Calculated properties

Q: What does ωB97M-V/C-PCM//B3LYP-D4 give for Si-O bond breaking by OH⁻(aq) in SiO₂ modeled as a Si(OH)F₂-OSiH₃ cluster (no further explicit waters, etchant at 1 mol/L, associative path) (remark: this method missed its lab check; with so few waters the separated reactants lie too high, so the etchant seems too reactive)?
A: The Gibbs free energy of the reactant complex relative to the separated reactants at 25 °C is -107.3 kJ/mol, the Gibbs energy of activation for TS1 measured from the separated reactants (Si-O formation and H transfer, 25 °C) is -40.4 kJ/mol, the ΔG(separated reactants → intermediate adduct) at 25 °C is -139.4 kJ/mol, the Gibbs free energy of TS2 (Si–O bond cleavage) relative to the separated reactants at 25 °C is -73.0 kJ/mol and the Gibbs energy ΔG of the post-reactive complex relative to the reactants at infinite separation (25 °C) is -99.7 kJ/mol.

Task: estimate the PBEsol on HSE06 geometries result for a defect pair of Sc substituting for Si and an interstitial O atom in 4H-silicon carbide (4H polytype, charge +1, spin 1, on the quasi-cubic site of Si, about C1 symmetry, nucleus: Si with 4 C at 1.83 to 1.88 Å, 1.83 Å from the atom with the most spin, mean of 2 alike) (remark: the ground state is unsure).
Answer: N↑ − N↓ in the atom's Voronoi cell 0.012 electrons

Task: estimate the rev-vdW-DF2 result for C substituting for Si at the coincidence interface of tetragonal MoSi2(110) with two sheets of graphene (one solute atom per 0.71 nm², matched at 4:13 surface cells, rotated by 13.9°, graphene strained by 2.1% and 1.8%) (remark: not checked against measurements; an idealized interface, with no sites tried inside the graphene).
Answer: segregation energy at the most stable site, relative to a substitutional site in bulk MoSi₂ (negative = favorable segregation) -1.41 eV

Task: estimate the r²SCAN+rVV10 result for the reaction F* + H* → HF (ligand's removal by adsorbed hydrogen; following HF → F* + H*) on bare Ta(110) facet (1.23 nm² supercell).
Answer: change in activation barrier due to zero-point energy -0.08 eV and zero-point vibrational contribution to the energy of reaction to the separated products 0.02 eV

Q: What does r²SCAN+rVV10 on rev-vdW-DF2 geometries give for an ordered monolayer of the phosphonic acid C8H19O3P (R-PO(OH)2 → RPO3H* + ½ H2, R = octyl) on bare WC(0001), ending in W (remark: not checked against measurements; a small difference, which magnifies errors)?
A: The incremental reaction energy per added molecule (3.42 → 3.90 nm⁻², negative if exothermic) is -4.3 eV and the incremental reaction energy per added molecule (3.90 → 4.55 nm⁻², negative if exothermic) is -5.1 eV.

Task: estimate the r²SCAN+rVV10 result for the band of the rock of CH3 bonded to Si (the highest in wavenumber of 3 such; 2 modes per cell) at the reacting site after the step O-H* + SiMe3(OEt) → O-SiMe2(OEt)* + CH4 on α-cristobalite SiO2(101) with 4.9 single silanols per nm² (1.6 nm² cell) (remark: such values missed their lab check in r2SCAN+rVV10; the product may have lower forms).
Answer: intensity-weighted band center in the harmonic approximation 838 cm-1 and ν̃_harm with H replaced by ²H 726 cm-1

Q: What does HSE06 give for La_Si in the vicinity of the Si₄O₅N₂/Si(001) interface (1.5 Å from interface 2 in a-Si₄O₅N₂, coordinated by 1 N and 3 O) (remark: one site in one model)?
A: The total spin magnetization in charge state 0 is 1 Bohr magnetons, the distance from the La atom to its nearest bonded neighbor, O, in the 0 charge state is 2.174 Å, the IAO-based partial atomic charge on La at total charge 0 is 1.23 e and the largest atomic Hirshfeld spin population, on Si, charge state 0 is 0.37 Bohr magnetons.

Task: estimate the r²SCAN+rVV10//rev-vdW-DF2 result for N₂O adsorbed on Ir(111) precovered with hexafluoroacetylacetonate at 1.9 per nm² (1.61 nm² cell, hfac: hexafluoroacetylacetonate) (remark: the same calculation in rev-vdW-DF2 missed its lab check on clean surfaces).
Answer: E_ad (negative = bound) -0.73 eV

Q: What does harmonic transition-state theory on rev-vdW-DF2 give for the reaction SiH3Cl* → SiH3* + Cl* on Ni/Si-terminated NiSi(111) precovered with 1.7 CH2CHCH2 per nm² (1.16 nm² cell) (remark: this method missed its lab check on clean surfaces' barriers)?
A: The log10 of the forward rate constant in s⁻¹ at 200 °C is 10.2, the log10 of the forward rate constant in s⁻¹ at 300 °C is 10.5, the log10 of the forward rate constant in s⁻¹ at 400 °C is 10.8, the log10 of the backward rate constant in site⁻¹ s⁻¹ at 300 °C and unit coverages is -1.0 and the log₁₀ of the reaction probability per gas-surface collision at 300 °C, without blocking by the layer is -1.3.

Task: estimate the HSE06 result for substitutional Mo in diamond (carbon) (charge +1, spin 1/2, about C2v symmetry, nucleus: C with 4 C at 1.50 to 1.56 Å, 2.63 Å from the atom with the most spin, mean of 4 alike).
Answer: isotropic ¹³C hyperfine coupling constant 25.5 MHz, ¹³C anisotropic hyperfine parameter b (A∥ = a + 2b) 2.22 MHz, N↑ − N↓ in the atom's Voronoi cell 0.016 electrons, s-orbital spin population in the atom's PAW sphere 0.004 electrons and N_p↑ − N_p↓ in the atom's PAW sphere 0.009 electrons

Task: estimate the HSE06 result for a defect pair of Hf substituting for Al and a vacancy on the N sublattice in aluminum nitride (overall spin moment 2 μB when the defect charge is 0, 1 μB when it is -1) (remark: such values missed their lab check).
Answer: relaxation energy in charge state 0, from the equilibrium geometry of charge state -1 0.70 eV, Huang–Rhys factor in charge state 0, starting from the geometry of charge state -1 12, effective phonon energy at charge 0, 0/-1 configuration coordinate 51 meV, relaxation energy in charge state -1, from the equilibrium geometry of charge state 0 0.68 eV, Huang–Rhys factor in charge state -1, starting from the geometry of charge state 0 11 and effective phonon energy at charge -1, 0/-1 configuration coordinate 51 meV

Task: estimate the r²SCAN result for a Ga atom (bonded to 4 O; 3.78 Å from the defect) at an O vacancy (charge 0; the missing O was bonded to 1 Ga and 3 Zn; nearest metals Zn at 1.5 Å, Zn at 1.6 Å, Zn at 1.9 Å, Ga at 1.9 Å and Zn at 3.7 Å) in non-crystalline Ga-Zn oxide of metal composition Ga:Zn = 1:1 (remark: such values missed their lab check; a learned potential made the glass).
Answer: NQCC C_Q for Ga-71 -12.6 MHz and quadrupole asymmetry parameter η 0.60

Q: What does binary-encounter-Bethe (BEB) theory on G0W0 levels//ωB97X-D3(BJ) give for gaseous As(iPr)3 (name: triisopropylarsine) (remark: not checked against measurements)?
A: The electron-impact ionization rate constant (Maxwellian EEDF, T_e = 2 eV) is 1e-15 m³/s, the electron-impact ionization rate constant (Maxwellian EEDF, T_e = 3 eV) is 7.5e-15 m³/s, the electron-impact ionization rate constant (Maxwellian EEDF, T_e = 5 eV) is 4.6e-14 m³/s and the electron-impact ionization rate constant (Maxwellian EEDF, T_e = 10 eV) is 2.3e-13 m³/s.

Q: What does HSE06 on r²SCAN+rVV10 geometries give for rocksalt-structured AlN with 8.33% of its cation sites taken by Be and 8.33% by Ti (0 GPa, Al₄₀Be₄Ti₄N₄₈ quasirandom supercell, single configuration) (remark: the same calculation in r2SCAN+rVV10 missed its lab check)?
A: The total energy difference with respect to the wurtzite phase is 244.8 meV per formula unit.

Q: What does r²SCAN ΔSCF on r²SCAN+rVV10 geometries give for a surface Si atom (bonded to 3 Si, and to Ru of the adsorbate; 4.4 Å below the adsorbate-free surface's top heavy atom) beside reacted RuO4 (split into ORu (on Si) and 3 × O (on Si)) on Si(100)-(2×1), with one NH2 and one H on each dimer, and every NH2 on the same side of the row (coverage 0.85 per nm²) (remark: its lab check passed, but had no case like this; other products may be lower)?
A: The Si 2p3/2 binding energy (referenced to the vacuum level of the adsorbate-free surface, calibrated to one measured line) is 103.29 eV, the Si 2p3/2 binding energy shift relative to the substrate peak is 0.04 eV, the ΔBE_initial(Si 2p3/2) vs. substrate peak is 0.12 eV and the final-state contribution to the Si 2p3/2 core-level shift relative to the substrate peak is -0.08 eV.

Task: estimate the RPBE on r²SCAN geometries result for Fe diffusion by exchange with a vacancy in ditungsten carbide (space group P3̄1m) (on the W sublattice, in a pair with one W vacancy) (remark: the same calculation in r2SCAN missed its lab check).
Answer: activation energy for diffusion with a frozen-in vacancy concentration 2.42 eV

Task: estimate the r²SCAN with HSE06 band edges result for Fe substituting for In in Al₃InAs₄ (space group P4̄3m) (ordered phase of the alloy) (remark: less sure for a partly filled d or f shell; this method missed its lab check).
Answer: charge-state transition level (0/-1) referenced to the VBM 1.11 eV and charge-state transition level (0/-1) under the CBM 1.04 eV

Task: estimate the r²SCAN+rVV10 result for the etch step *InCl2 + Cl2(g) → *InCl2-Cl + Cl (on 1 As) (Cl2 splitting its Cl-Cl bond; once the site has reacted with 2 Cl2) on clean (110) surface of InAs (1.57 nm² supercell) (remark: the saddle covers only a later part of the step; the saddle may be that of another motion).
Answer: Bader charge on the reacting In atom in the transition state 0.92 e and Bader charge on the reacting As atom in the transition state -0.49 e

Q: What does PBEsol ΔSCF on HSE06 geometries give for an O atom (bonded to 1 O at 1.42 Å and 2 In at 2.20 to 2.22 Å; 3.6 Å from the defect's centre; 3.1 Å into the amorphous In2O3 from the interface) at an In vacancy with added 3 H (charge +6; 3.0 Å into the amorphous In2O3 from the interface) in a stack of a-HfO₂/a-In₂O₃ stack (remark: atoms' shifts narrowly missed their lab check; one small model of the interface; includes a wider rearrangement of the stack; an unsure alignment)?
A: The O 1s core-electron binding energy shift (ΔCEBE), zeroed at the interior average of the amorphous In₂O₃ film without the defect is 2.62 eV, the oxygen 1s chemical shift excluding final-state screening, referred to the average photoemission line inside the amorphous In₂O₃ film without the defect is 2.29 eV and the screening contribution to the O 1s binding-energy shift with respect to the average inside the a-In₂O₃ without the defect is 0.33 eV.

Task: estimate the HSE06 on r²SCAN geometries result for heavily beryllium-doped BAs (F-43m, 2.3×10²¹ dopant atoms/cm³ on 6.25% of the boron sites) (periodic dopants in the neutral charge state, lattice vectors of the r2SCAN-relaxed undoped host, spin-orbit effects omitted) (remark: this method missed its lab check).
Answer: theoretical energy gap change due to doping, between the band edges of host character -0.149 eV

Q: What does r²SCAN+rVV10 give for the ligand transfer F* + GeCl4 → Cl* + GeFCl3, which hands Cl to a top Al atom (originally bonded to 2 O and 2 F) on amorphous Al₂O₃ surface with an F coverage of 7.2 nm⁻² (1.11 nm² supercell) (remark: this method missed its lab check on barriers; a lower path may exist; one patch of a glass that a learned potential made; the surface is metastable, as it has a lower form)?
A: The ΔE‡ relative to the adsorbed state is 0.82 eV, the saddle-point energy relative to the separated reactants is 0.22 eV, the reverse barrier from the adsorbed products is 0.29 eV and the overall energy barrier, desorption included (largest energy rise from any state to any later state) is 0.91 eV.

Q: What does r²SCAN on HSE06 geometries give for Co substituting for Zr in m-zirconia (charge +1, spin 2, about C1 symmetry, nucleus: O with 1 Co at 2.02 Å and 3 Zr at 2.17 to 2.51 Å, 2.02 Å from the atom with the most spin) (remark: a lower, rearranged state exists; the ground state is unsure)?
A: The e²qQ/h for ¹⁷O is -4.45 MHz and the N↑ − N↓ in the atom's Voronoi cell is 0.007 electrons.

Q: What does RPBE-D3//r²SCAN+rVV10 give for C₂H₄ on fluorinated rutile SnO₂(110) (4.7 terminal F and 4.7 bridging F per nm²) (not dissociated, surface concentration 0.78E14 cm-2) (remark: not checked against measurements; depends on the slab's thickness)?
A: The energy of adsorption, negative when adsorption is favorable is -0.40 eV.

Q: What does r²SCAN+rVV10 give for AlN (wurtzite), Y content 33.3% of cation sites (biaxially strained (-3%) (0001) film, single Al₃₂Y₁₆N₄₈ SQS, coherent polarization reversal through the layered hexagonal phase) (remark: not checked against measurements)?
A: The polarization switching barrier is 476.0 meV per formula unit and the energy of the switched state relative to the initial state, with the dopant sites unchanged is 4.4 meV per formula unit.

Task: estimate the RPBE//rev-vdW-DF2 result for the elementary step HCOOH* → HCOO* + H* on F-covered Rh(111) with 9.9 preadsorbed F atoms per nm² (supercell area of 1.01 nm²) (remark: the barrier may be too high, as the path starts above the reactants' lowest state; any barrier to entering the layer is left out).
Answer: apparent activation barrier, referenced to the gas-phase reactant 1.34 eV

Task: estimate the r²SCAN-D4/SMD//B3LYP-D4 result for the aqueous-phase oxidation of Ge(SiH₃)(OH)F-SiH₃ (a model cluster for SiGe) with H₂O₂ at the Ge-Si bond (3 additional explicit water molecules, 1 M etchant, stepwise oxidation) (remark: this method missed its lab check; in ωB97M-V/SMD it lies below a neighboring minimum, so is no barrier from that side).
Answer: ΔG(TS2, Ge–Si cleavage + 2 H transfers) vs. separated reactants at 25 °C 48.2 kJ/mol

Q: What does PBEsol on HSE06 geometries give for Ru on Ti's site in rutile TiO2 (space group P42/mnm) (charge 0, spin 1, about D2h symmetry, nucleus: O with 3 Ti at 1.94 to 1.98 Å, 4.58 Å from the atom with the most spin, mean of 8 alike)?
A: The isotropic ¹⁷O hyperfine constant A_iso is -0.10 MHz, the ¹⁷O dipolar hyperfine coupling T (A∥ = a_iso + 2T) is -0.39 MHz, the e²qQ/h for ¹⁷O is 0.99 MHz and the N↑ − N↓ in the atom's Voronoi cell is 0.004 electrons.

Q: What does HSE06 give for Si on Ga's site next to Zn on Ga's site in beta-Ga2O3 (space group C2/m) (charge +1, spin 1/2, on the Ga site with 4 O at a mean 1.84 Å and the Ga site with 4 O at a mean 1.84 Å, about C1 symmetry, nucleus: O with 3 Ga at 1.87 to 2.01 Å, 2.4 Å from the atom with the most spin)?
A: The N_p↑ − N_p↓ in the atom's PAW sphere is 0.194 electrons.

Q: What does PBEsol with a finer k-mesh on r²SCAN+rVV10 geometries give for a shorted capacitor of wurtzite Al0.67Sc0.33N (0001) on Pt(111) and under Zr-ended ZrN(111) (8 cation planes thick, ordered alloy with zigzag chains of the rarer cation, fcc Pt and rock-salt ZrN strained to fit the film, abrupt single-domain model, at the bottom electrode) (remark: the same calculation in r2SCAN+rVV10 missed its lab check; a band edge may be pinned at the Fermi level; includes any change in the interface's bonding)?
A: The change in the interfacial barrier E_C − E_F on ferroelectric switching (P away from minus toward the electrode) is -0.54 eV.

Q: What does r²SCAN give for layered hexagonal GaN co-doped with 4.17 cat% Li and 4.17 cat% Nb, held flat (0 GPa, Ga₄₄Li₂Nb₂N₄₈ quasirandom supercell, single configuration) (remark: not checked against measurements)?
A: The cell length a is 3.312 Å and the c-axis lattice constant is 4.746 Å.

Task: estimate the rev-vdW-DF2 result for a 2-atom Sb cluster on bare InP(110) (lowest form found, unreacted with the surface) (remark: the same calculation in r2SCAN+rVV10 missed its lab check).
Answer: energy released per atom when isolated adatoms aggregate into the cluster (positive if exothermic) 0.33 eV, E_detach (one atom to an isolated adatom) 0.67 eV and energy released per atom on forming the adsorbed cluster from free gas-phase atoms (positive if exothermic) 2.51 eV

Q: What does r²SCAN molecular dynamics give for the recoil ejection of Ru from the surface of (0001) surface of ruthenium, initially bare, with 4.0 oxygen atoms added per square nanometer (outward kick perpendicular to the surface on the Ru atom (9 Ru-Ru plus 1 Ru-O surface bonds, 1.13 Å below the top atom), 0.76 nm² supercell at 0 K, one trajectory after 9.804 eV recoil)?
A: The F_restoring on Ru at t = 127.15 fs is 1.08 eV/Å and the F_restoring on Ru at t = 163.15 fs is 0.46 eV/Å.